DFT results

At the r2SCAN meta-GGA level, rhombohedral Sc2Zn16Ge (R3m) shows a density of 6.97 g/cm³, an energy above competing phases of 26 meV/atom, a cohesive energy of 2.05 eV/atom and a states at Fermi level of 0.27 per eV per atom.
At the r2SCAN meta-GGA level, rhombohedral KDyTe2 (R-3m) shows a density of 5.34 g/cm³ and an energy above competing phases of -151 meV/atom.
Measurements on Y5Si3 (P63/mcm) find a density of 4.56 g/cm³ (X-ray). At the r2SCAN+rVV10 level, Mn5Si3-type Y5Si3 shows a density of 4.47 g/cm³, an energy above competing phases of -54 meV/atom, a cohesive energy of 5.33 eV/atom and a states at Fermi level of 0.51 per eV per atom.
According to r2SCANh, rhombohedral Ti15WS32 (R-3m) (spin-unpolarized) has a density of 3.41 g/cm³.
At the r2SCAN meta-GGA level, orthorhombic Si2Te (Cmcm) shows a density of 3.81 g/cm³, an energy above competing phases of 64 meV/atom and a cohesive energy of 3.88 eV/atom.
At the r2SCAN+rVV10 level, tetragonal Zr2TaGe2 (P4/mbm) shows a density of 9.27 g/cm³, an energy above competing phases of 17 meV/atom, a cohesive energy of 6.50 eV/atom and a states at Fermi level of 0.35 per eV per atom.
According to r2SCAN meta-GGA, Nb3Tc2 (P4/mmm) has a density of 9.60 g/cm³, an energy above competing phases of 16 meV/atom, a cohesive energy of 6.71 eV/atom and a states at Fermi level of 0.47 per eV per atom.
According to r2SCAN meta-GGA, cubic NbMo2Re (F-43m) has a density of 12.30 g/cm³, an energy above competing phases of 28 meV/atom, a cohesive energy of 6.46 eV/atom and a states at Fermi level of 0.36 per eV per atom.
As measured, Ba3Cr2O8 (R-3m) has a density of 5.25 g/cm³ (hexagonal, 298 K). At the r2SCAN meta-GGA level, rhombohedral Ba3Cr2O8 (R-3m) shows a density of 5.25 g/cm³, an energy above competing phases of -35 meV/atom and a cohesive energy of 5.48 eV/atom.
According to r2SCAN+rVV10, orthorhombic CuIn3Sb2Te2 (Cmm2) has a density of 5.81 g/cm³, an energy above competing phases of 26 meV/atom and a cohesive energy of 3.08 eV/atom.
At the r2SCAN meta-GGA level, orthorhombic La2Au5Ge3 (Ibam) shows a density of 11.56 g/cm³, an energy above competing phases of 8 meV/atom, a cohesive energy of 4.29 eV/atom and a states at Fermi level of 0.40 per eV per atom.
According to r2SCAN meta-GGA, MgPt2Ge (Cmcm) has a density of 12.56 g/cm³, an energy above competing phases of 48 meV/atom, a cohesive energy of 4.89 eV/atom and a states at Fermi level of 0.23 per eV per atom.
According to r2SCAN meta-GGA, monoclinic Sr23PdNb4O32 (Cm) has a density of 4.79 g/cm³, an energy above competing phases of 51 meV/atom and a cohesive energy of 5.66 eV/atom.
According to r2SCAN+rVV10, GaAl7Si16O40(O2)4 (P1) has a density of 2.83 g/cm³, an energy above competing phases of 88 meV/atom and a cohesive energy of 6.23 eV/atom.
According to r2SCAN meta-GGA, Hf6CoGa2 (P-62m) (no spin) has a density of 12.28 g/cm³, a cohesive energy of 5.79 eV/atom and a states at Fermi level of 1.107 per eV per atom.
At the r2SCAN meta-GGA level, W15Ru48Al (Fmm2) shows a density of 14.11 g/cm³, an energy above competing phases of 21 meV/atom, a cohesive energy of 6.70 eV/atom and a states at Fermi level of 0.97 per eV per atom.